Simulation summary

Calculations on an O atom (of a hydroxyl; neighbours Ga at 2.02 Å (which has 5 O), Ga at 2.08 Å (4 O), Zn at 2.10 Å (5 O); H at 0.971 Å; 0.97 Å from the defect) at an O vacancy holding two H (charge +2; as one H on metal and a hydroxyl; the missing O was bonded to 1 In and 2 Ga; nearest metals Ga at 1.9 Å, Ga at 2.1 Å, In at 2.3 Å, Zn at 2.9 Å and Zn at 3.1 Å) in a-InGaZnO4 with r²SCAN (remark: such values missed their lab check; a learned potential made the glass; includes a lasting rearrangement of the glass) yield a ¹⁷O quadrupolar coupling constant C_Q of -6.02 MHz and a η (EFG) of 0.29. With LAK on r²SCAN geometries, we obtain for an O atom (bonded to 1 In, 1 Ga and 1 Zn; 3.71 Å from the defect) at an O vacancy (charge +2; the missing O was bonded to 2 In and 1 Zn; nearest metals In at 2.3 Å, In at 2.6 Å, Zn at 2.8 Å, Ga at 2.9 Å and Ga at 3.4 Å) in amorphous oxide with a metal composition of In:Ga:Zn = 3:2:1 (remark: such values missed their lab check; a learned potential made the glass) a ¹⁷O quadrupolar coupling constant C_Q of 3.64 MHz. Calculations on an O atom (bonded to 1 Ga and 2 Zn; 3.34 Å from the defect) at an O vacancy holding two H (charge +2; as one H on metal and a hydroxyl; the missing O was bonded to 2 In and 2 Zn; nearest metals In at 2.0 Å, Zn at 2.5 Å, In at 2.8 Å, Zn at 3.1 Å and Zn at 3.5 Å) in amorphous oxide with a metal composition of In:Ga:Zn = 1:1:2 with HSE06 on r²SCAN geometries (remark: such values missed their lab check; a learned potential made the glass) yield a ¹⁷O quadrupolar coupling constant C_Q of 5.26 MHz. Calculations on an O atom (bonded to 1 In and 2 Ga at 1.81 to 2.13 Å) (the higher in coupling of 2 such) in amorphous indium-gallium oxide (1:2 In:Ga) (quenched, defect-free, sample ID 1) with r²SCAN with semicore states (remark: such values missed their lab check; a learned potential made the glass) yield a ¹⁷O quadrupolar coupling constant C_Q of 4.58 MHz. Calculations on an O atom (bonded to 3 In and 1 Ga; 3.85 Å from the defect) at interstitial H (charge -1; as H on metal; nearest metals Ga at 1.5 Å, Ga at 3.0 Å, In at 3.0 Å, Ga at 3.1 Å and Ga at 3.2 Å) in amorphous indium-gallium oxide (3:1 In:Ga) with LAK on r²SCAN geometries (remark: such values missed their lab check; a learned potential made the glass; usually not the lowest form at this charge) yield a ¹⁷O quadrupolar coupling constant C_Q of -2.01 MHz. With HSE06 on r²SCAN geometries, we obtain for an O atom (bonded to 3 Ga; 2.62 Å from the defect) at an O vacancy holding two H (charge +2; as one H on metal and a hydroxyl; the missing O was bonded to 1 In and 3 Ga; nearest metals Ga at 1.9 Å, Ga at 2.2 Å, Ga at 2.3 Å, In at 2.5 Å and Ga at 3.6 Å) in amorphous indium-gallium oxide (1:5 In:Ga) (remark: such values missed their lab check; a learned potential made the glass) a ¹⁷O quadrupolar coupling constant C_Q of 6.36 MHz. With LAK on r²SCAN geometries, we obtain for an O atom (bonded to 2 In and 1 Ga at 1.99 to 2.11 Å) in amorphous In-Ga-Zn oxide (In:Ga:Zn = 2:1:2) (defect-free, quenched sample 4) (remark: such values missed their lab check; a learned potential made the glass) a ¹⁷O quadrupolar coupling constant C_Q of 5.52 MHz. With r²SCAN, we obtain for an O atom (bonded to 3 In and 1 Zn; to 4 In without the defect; 1.55 Å from the defect) at an O vacancy (charge +2; the missing O was bonded to 3 In and 1 Zn; nearest metals Zn at 2.1 Å, In at 2.2 Å, In at 2.5 Å, In at 2.7 Å and Zn at 3.4 Å) in amorphous indium-zinc oxide (1:1 In:Zn) (remark: such values missed their lab check; a learned potential made the glass) a ¹⁷O quadrupolar coupling constant C_Q of -2.22 MHz and a η (EFG) of 0.74. With HSE06 on r²SCAN geometries, we obtain for an O atom (bonded to 2 In and 1 Ga; 3.51 Å from the defect) at an O vacancy (charge 0; the missing O was bonded to 2 In and 1 Ga; nearest metals In at 1.6 Å, In at 1.8 Å, Ga at 2.8 Å, In at 3.2 Å and In at 3.9 Å) in amorphous oxide with a metal composition of In:Ga:Zn = 4:1:1 (remark: such values missed their lab check; a learned potential made the glass; includes a lasting rearrangement of the glass) a ¹⁷O quadrupolar coupling constant C_Q of 4.67 MHz. With HSE06 on r²SCAN geometries, we obtain for an O atom (bonded to 2 In, 1 Ga and 1 Zn; 3.65 Å from the defect) at interstitial H (charge -1; as a hydroxyl; nearest metals Zn at 2.7 Å, Ga at 2.7 Å, Zn at 2.7 Å, In at 2.8 Å and In at 3.0 Å) in amorphous oxide with a metal composition of In:Ga:Zn = 4:2:3 (remark: such values missed their lab check; a learned potential made the glass; metals trap two of the electrons, and in HSE06 such forms are almost never as stable as charge +1; includes a lasting rearrangement of the glass) a ¹⁷O quadrupolar coupling constant C_Q of -1.50 MHz. With HSE06 on r²SCAN geometries, we obtain for an O atom (bonded to 1 Ga and 2 Zn; 3.89 Å from the defect) at interstitial H (charge -1; as a hydroxyl; nearest metals Zn at 2.5 Å, Zn at 2.5 Å, Zn at 2.6 Å, Zn at 2.6 Å and Zn at 3.1 Å) in amorphous gallium-zinc oxide (1:5 Ga:Zn) (remark: such values missed their lab check; a learned potential made the glass; metals trap two of the electrons, and in HSE06 such forms are almost never as stable as charge +1; includes a lasting rearrangement of the glass) a ¹⁷O quadrupolar coupling constant C_Q of 5.27 MHz. With LAK on r²SCAN geometries, we obtain for an O atom (bonded to 3 Ga; 3.73 Å from the defect) at interstitial H (charge +1; as a hydroxyl; nearest metals Ga at 2.5 Å, Ga at 2.5 Å, Zn at 2.5 Å, Zn at 2.5 Å and Ga at 2.6 Å) in amorphous Ga-Zn oxide (Ga:Zn = 5:1) (remark: such values missed their lab check; a learned potential made the glass; includes a lasting rearrangement of the glass) a ¹⁷O quadrupolar coupling constant C_Q of 4.92 MHz. With r²SCAN, we obtain for an O atom (bonded to 2 In and 1 Zn; to 3 In and 1 Zn without the defect; 2.80 Å from the defect) at an O vacancy holding two H (charge 0; as two H on metals; the missing O was bonded to 1 In, 1 Ga and 1 Zn; nearest metals Zn at 1.9 Å, Ga at 1.9 Å, In at 2.3 Å, Zn at 3.4 Å and Zn at 3.5 Å) in amorphous oxide with a metal composition of In:Ga:Zn = 5:1:6 (remark: such values missed their lab check; a learned potential made the glass) a ¹⁷O quadrupolar coupling constant C_Q of 3.69 MHz and a η (EFG) of 0.48. Calculations on an O atom (bonded to 3 Ga; 3.13 Å from the defect) at interstitial H (charge -1; as H on metal; nearest metals Zn at 1.8 Å, In at 1.9 Å, Zn at 2.8 Å, Ga at 3.0 Å and Zn at 3.2 Å) in amorphous oxide with a metal composition of In:Ga:Zn = 1:2:1 with HSE06 on r²SCAN geometries (remark: such values missed their lab check; a learned potential made the glass; usually not the lowest form at this charge; includes a lasting rearrangement of the glass) yield a ¹⁷O quadrupolar coupling constant C_Q of 4.89 MHz. Calculations on an O atom (bonded to 1 Ga and 3 Zn; 2.81 Å from the defect) at an O vacancy holding one H (charge -1; as H on metal; the missing O was bonded to 4 Zn; nearest metals Zn at 1.1 Å, Zn at 1.6 Å, Zn at 2.2 Å, Zn at 3.2 Å and Zn at 3.3 Å) in amorphous oxide with a metal composition of In:Ga:Zn = 1:1:4 with HSE06 on r²SCAN geometries (remark: such values missed their lab check; a learned potential made the glass; metals trap two of the electrons, and in HSE06 such forms are almost never as stable as charge +1; includes a lasting rearrangement of the glass) yield a ¹⁷O quadrupolar coupling constant C_Q of -1.96 MHz. With HSE06 on r²SCAN geometries, we obtain for an O atom (bonded to 3 In and 1 Ga at 2.02 to 2.27 Å) in amorphous oxide with a metal composition of In:Ga:Zn = 2:1:1 (quenched, defect-free, sample ID 2) (remark: such values missed their lab check; a learned potential made the glass) a ¹⁷O quadrupolar coupling constant C_Q of -3.75 MHz. With HSE06 on r²SCAN geometries, we obtain for an O atom (bonded to 1 In, 1 Ga and 2 Zn; 3.99 Å from the defect) at interstitial H (charge -1; as a hydroxyl; nearest metals Zn at 2.5 Å, Ga at 2.5 Å, In at 2.6 Å, Zn at 2.6 Å and Zn at 2.9 Å) in amorphous oxide with a metal composition of In:Ga:Zn = 1:3:6 (remark: such values missed their lab check; a learned potential made the glass; metals trap two of the electrons, and in HSE06 such forms are almost never as stable as charge +1; includes a lasting rearrangement of the glass) a ¹⁷O quadrupolar coupling constant C_Q of -2.73 MHz. Calculations on an O atom (bonded to 4 In; 3.39 Å from the defect) at an O vacancy (charge +2; the missing O was bonded to 2 In and 1 Zn; nearest metals In at 2.6 Å, In at 2.6 Å, Zn at 2.9 Å, Ga at 3.1 Å and In at 3.5 Å) in amorphous oxide with a metal composition of In:Ga:Zn = 3:1:1 with LAK on r²SCAN geometries (remark: such values missed their lab check; a learned potential made the glass; includes a lasting rearrangement of the glass) yield a ¹⁷O quadrupolar coupling constant C_Q of 1.51 MHz. With r²SCAN, we obtain for an O atom (bonded to 2 Ga and 2 Zn; to 2 Ga and 1 Zn without the defect; 3.12 Å from the defect) at an O vacancy (charge 0; the missing O was bonded to 2 Ga and 1 Zn; nearest metals Zn at 1.6 Å, Ga at 1.6 Å, Ga at 2.7 Å, Zn at 3.7 Å and Ga at 3.7 Å) in amorphous Ga-Zn oxide (Ga:Zn = 1:1) (remark: such values missed their lab check; a learned potential made the glass) a ¹⁷O quadrupolar coupling constant C_Q of 5.30 MHz and a η (EFG) of 0.36. Calculations on an O atom (bonded to 4 Zn at 1.90 to 2.06 Å) in amorphous indium-zinc oxide (1:3 In:Zn) (quenched, defect-free, sample ID 3) with r²SCAN with semicore states (remark: such values missed their lab check; a learned potential made the glass) yield a ¹⁷O quadrupolar coupling constant C_Q of -2.44 MHz. Calculations on an O atom (bonded to 1 Ga and 3 Zn; 2.61 Å from the defect) at an O vacancy holding one H (charge -1; as H on metal; the missing O was bonded to 2 Ga and 1 Zn; nearest metals Zn at 1.6 Å, Ga at 1.8 Å, Zn at 3.0 Å, Ga at 3.2 Å and Zn at 3.3 Å) in amorphous Ga-Zn oxide (Ga:Zn = 1:2) with HSE06 on r²SCAN geometries (remark: such values missed their lab check; a learned potential made the glass; metals trap two of the electrons, and in HSE06 such forms are almost never as stable as charge +1) yield a ¹⁷O quadrupolar coupling constant C_Q of 1.43 MHz. Calculations on an O atom (bonded to 3 In and 1 Zn at 2.02 to 2.26 Å) in amorphous indium-zinc oxide (2:1 In:Zn) (quenched, defect-free, sample ID 2) with r²SCAN with semicore states (remark: such values missed their lab check; a learned potential made the glass) yield a ¹⁷O quadrupolar coupling constant C_Q of 2.85 MHz. Calculations on an O atom (bonded to 4 In at 2.14 to 2.23 Å) (the higher in coupling of 2 such) in a-In2O3 (quenched, defect-free, sample ID 3) with r²SCAN (remark: such values missed their lab check; a learned potential made the glass; the sign means little, as η is near 1) yield a ¹⁷O quadrupolar coupling constant C_Q of 1.60 MHz and a η (EFG) of 0.92. Calculations on an O atom (neighbours Ga at 1.84 Å (which has 4 O), Ga at 1.84 Å (4 O), Zn at 2.21 Å (4 O); 2.7 Å from the defect) at an O vacancy holding one H (charge +1; as H on metal; the missing O was bonded to 1 In and 2 Ga; nearest metals Ga at 2.0 Å, In at 2.0 Å, Ga at 2.4 Å, Ga at 3.5 Å and Zn at 3.5 Å) in amorphous oxide with a metal composition of In:Ga:Zn = 2:3:1 with LAK on r²SCAN geometries (remark: such values missed their lab check; a learned potential made the glass) yield a ¹⁷O quadrupolar coupling constant C_Q of 4.42 MHz and a η (EFG) of 0.57. With LAK on r²SCAN geometries, we obtain for an O atom (bonded to 2 In, 1 Ga and 1 Zn; 3.63 Å from the defect) at interstitial H (charge -1; as H on metal; nearest metals Zn at 1.9 Å, In at 1.9 Å, In at 2.1 Å, In at 3.2 Å and In at 3.3 Å) in amorphous oxide with a metal composition of In:Ga:Zn = 2:2:1 (remark: such values missed their lab check; a learned potential made the glass; usually not the lowest form at this charge) a ¹⁷O quadrupolar coupling constant C_Q of -0.86 MHz. With HSE06 on r²SCAN geometries, we obtain for an O atom (bonded to 3 In; 3.09 Å from the defect) at an O vacancy (charge 0; the missing O was bonded to 1 In and 2 Ga; nearest metals Ga at 2.0 Å, In at 2.1 Å, Ga at 2.3 Å, In at 2.4 Å and In at 3.2 Å) in amorphous indium-gallium oxide (2:1 In:Ga) (remark: such values missed their lab check; a learned potential made the glass) a ¹⁷O quadrupolar coupling constant C_Q of 4.59 MHz. Calculations on an O atom (bonded to 2 Ga and 1 Zn; 2.88 Å from the defect) at an O vacancy holding one H (charge +1; as H on metal; the missing O was bonded to 3 Ga; nearest metals Ga at 1.7 Å, Ga at 2.0 Å, Ga at 2.2 Å, Ga at 3.5 Å and Ga at 3.5 Å) in amorphous In-Ga-Zn oxide (In:Ga:Zn = 1:3:2) with HSE06 on r²SCAN geometries (remark: such values missed their lab check; a learned potential made the glass) yield a ¹⁷O quadrupolar coupling constant C_Q of 5.19 MHz. With r²SCAN with semicore states, we obtain for an O atom (bonded to 3 In at 2.01 to 2.22 Å) in amorphous In-Ga-Zn oxide (In:Ga:Zn = 10:1:1) (defect-free, quenched sample 4) (remark: such values missed their lab check; a learned potential made the glass) a ¹⁷O quadrupolar coupling constant C_Q of 3.80 MHz. With LAK on r²SCAN geometries, we obtain for an O atom (bonded to 1 In and 3 Zn; 3.62 Å from the defect) at interstitial H (charge +1; as a hydroxyl; nearest metals Zn at 2.5 Å, Zn at 2.5 Å, Zn at 2.6 Å, Zn at 2.7 Å and Zn at 2.8 Å) in amorphous indium-zinc oxide (1:5 In:Zn) (remark: such values missed their lab check; a learned potential made the glass; includes a lasting rearrangement of the glass) a ¹⁷O quadrupolar coupling constant C_Q of -1.49 MHz.